Calculated properties

Formula, System, Functional, Remark, Result
rutile TiO2 with 2 Ga for Ti and 1 Mo for Ti in 16 formula units, "lowest arrangement found, stress-free, space group Cm, the ideal rutile cell's axes a ≤ b, single domain at 0 K and fixed strain", PBEsol, "the same calculation in r2SCAN+rVV10 missed its lab check; functionals disagree on whether it's polar; the cell is polar, so this may be a frozen ferroelectric's response; undoped rutile TiO2 comes out much too soft", "c-axis relative permittivity between −1 and +1 MV/cm 251; ΔP_c at 1 MV/cm (E ∥ c, stiffer sense) 16.90 μC cm⁻²; energy storage density at 1 MV/cm in the stiffer direction along the c axis 7.34 J/cm³; polarization change ΔP from 0 to 1 MV/cm along the softer of the ±c directions 27.38 μC cm⁻²; energy storage density at 1 MV/cm in the softer direction along the c axis 10.25 J/cm³"
rutile (101) TiO2/GeO2 SL, "2 and 2 cation planes in turn, stress-free, space group P21/c, the ideal rutile cell's axes, single domain at 0 K and fixed strain", LDA, the same calculation in r2SCAN+rVV10 missed its lab check; undoped rutile TiO2 comes out much too soft, out-of-plane ε_r between E = ±1 MV/cm 23.4; field-induced out-of-plane polarization at 1 MV/cm 1.98 μC cm⁻²; energy storage density at 1 MV/cm perpendicular to the layers 1.00 J/cm³
perovskite SrZrO3 with 2 Sn for Zr in 8 formula units, "one quasi-random cell, stress-free, space group P21/m, pseudocubic axes a ≤ b ≤ c, single domain at 0 K and fixed strain", r2SCAN+rVV10 with PBEsol's Born charges and ε∞, not checked against measurements, dielectric constant along a between fields of ±1 MV/cm 30.1; a-axis polarisation induced by a field of 1 MV/cm 2.58 μC cm⁻²; energy storage density at 1 MV/cm along the a axis 1.29 J/cm³
"(Al, Li)-codoped rock-salt MgO (2 Al and 2 Li replacing Mg, 16 formula units)", "lowest arrangement found, stress-free, space group P4/mmm, pseudocubic axes a ≤ b ≤ c, single domain at 0 K and fixed strain", r2SCAN+rVV10 with PBEsol's Born charges and ε∞, "not checked against measurements; r2SCAN+rVV10 misses the rise in permittivity seen in real (Be,Mg)O films", dielectric constant along a between fields of ±1 MV/cm 15.8; a-axis polarisation induced by a field of 1 MV/cm 1.31 μC cm⁻²; energy storage density at 1 MV/cm along the a axis 0.65 J/cm³
rock-salt MgO with 2 Hf for Mg and 2 Mg vacancies in 16 formula units, "lowest arrangement found, stress-free, space group C2/m, pseudocubic axes a ≤ b ≤ c, single domain at 0 K and fixed strain", LDA, "not checked against measurements; r2SCAN+rVV10 misses the rise in permittivity seen in real (Be,Mg)O films", c-axis relative permittivity between −1 and +1 MV/cm 13.2; change in c-axis polarization from 0 to 1 MV/cm 1.08 μC cm⁻²; energy storage density at 1 MV/cm along c 0.54 J/cm³
perovskite BaTiO3 with 4 K for Ba and 4 Ta for Ti in 8 formula units, "one quasi-random cell, stress-free, space group Cc, pseudocubic axes a ≤ b ≤ c, single domain at 0 K and fixed strain", PBEsol, "the same calculation in r2SCAN+rVV10 missed its lab check; the cell is polar, so this may be a frozen ferroelectric's response", "dielectric constant along a between fields of ±1 MV/cm 111; field-induced polarization along a at 1 MV/cm (stiffer sense) 7.21 μC cm⁻²; energy storage density at 1 MV/cm along the a axis, in the stiffer sense 3.19 J/cm³; polarization change ΔP along a under 1 MV/cm applied in the dielectrically softer sense 12.19 μC cm⁻²; volumetric energy density on charging to 1 MV cm⁻¹ in the dielectrically softer sense along a 5.12 J/cm³"